Computed values

LAK on r2SCAN geometries run on amorphous indium gallium zinc oxide with an atomic ratio of In:Ga:Zn = 5:1:6, O atom (neighbours Zn at 1.87 Å (which has 4 O), Zn at 1.96 Å (4 O), In at 2.10 Å (5 O); H at 2.27 Å; 2.27 Å from the defect) at interstitial H (charge 0; as H on metal; nearest metals Zn at 1.8 Å, Zn at 1.8 Å, In at 2.1 Å, Zn at 2.9 Å and In at 3.5 Å) (remark: a learned potential made the glass; the structure isn't a minimum in HSE06; this form is never the stable one in HSE06) finished: site-projected s spin magnetisation (PAW sphere) = 0.004 electrons, spin-up minus spin-down p occupancy of the atom's PAW sphere = 0.127 electrons